Al4Sb3As [P-43m, #215], Pt interstitial, an ordered alloy / HSE06 / minimum Pt–Al interatomic distance in charge state +1: 2.49 Å